Calculated properties

- SrIr3B2 [P6/mmm]: PBEsol PBEsol orientation-averaged coefficient of linear thermal expansion α at 300 K in the full quasiharmonic approximation 7.7 ppm/K, fraction of the positive contribution to thermal expansion canceled by modes with negative Grüneisen parameters at 300 K (PBEsol) 0.0 %